{"formula": "YTa2N4", "sg": "No. 63", "xc": "DFT-HSE06", "calculated band gap [eV]": 0.00}
{"formula": "WMo2O6", "sg": "No. 136", "xc": "r²SCAN+U", "OH* binding free energy ΔG_OH [eV]": -0.10, "OER overpotential [V]": 1.26, "reaction Gibbs energy ΔG of the OH-to-O step [eV]": 0.26, "absolute deviation of the OH* → O* reaction free energy from 1.6 eV [eV]": 1.34}
{"formula": "KMgSb", "sg": "P4/nmm", "xc": "DFT-HSE06", "calculated direct band gap [eV]": 1.87, "calculated E_gap with SO coupling [eV]": 1.66}
{"formula": "Ag2HgSiSe4", "sg": "No. 31", "xc": "DFT-r2SCAN", "electronic contribution to the dielectric constant from r2SCAN": 8.34}
{"formula": "Ti8V24BC8", "sg": "No. 6", "case": "no spin", "xc": "DFT-r2SCAN", "V/N [Å³/atom]": 11.9}
{"formula": "Y2OBr2", "sg": "No. 166", "xc": "vdW-DF3-opt2", "ΔEf [eV per atom]": -2.25}
{"formula": "TlNi3Se3", "sg": "No. 148", "case": "(0001)-oriented surface, no spin", "xc": "DFT-r2SCAN", "E_vac − EF [eV]": 3.13}
{"formula": "Ca2Rh3Si", "sg": "No. 166", "case": "(01-12)-oriented surface", "xc": "RPBE", "non-dissociative N2 adsorption energy with the RPBE functional [eV]": -0.70}
{"formula": "Cd4ZnTe5", "sg": "I-4", "xc": "DFT-r2SCAN", "V/N [Å³/atom]": 33.7}
{"formula": "BaNpO3", "sg": "No. 221", "xc": "r²SCAN+rVV10", "crystallographic density Dx [g/cm3]": 8.13, "formation energy with respect to competing phases [meV/atom]": 46, "E_coh [eV per atom]": 6.55}
{"formula": "ScRhAl5", "sg": "No. 123", "case": "(102)-oriented surface", "xc": "DFT-r2SCAN", "specific surface energy [J/m²]": 1.62}
{"formula": "C1b MnCoSb", "xc": "DFT-r2SCAN", "crystallographic density Dx [g/cm3]": 7.84, "formation energy with respect to competing phases [meV/atom]": 48, "E_coh [eV per atom]": 3.64, "density of states at the Fermi energy [per eV per atom]": 0.68}